{"compound": "orthorhombic Ca2 Ir1 Rh1 Zn4", "space_group": "#38", "method": "LDA", "remark": "doubtful: the cell and its end members may not have kept one structure", "formation energy referenced to the Cmcm phases of CaRhZn₂ and CaIrZn₂ [meV atom⁻¹]": -0.141}